Simulation summary

Co(CO)₃(NO) on H-terminated Si₀.₅Ge₀.₅(100)-(2×1), with one H per dimer atom, molecularly adsorbed at 0.82 per nm²
functional: r²SCAN+rVV10
remark: one random arrangement of the alloy
min. nonbonded d(Co···H), Co in adsorbate, H in surface: 3.23 Å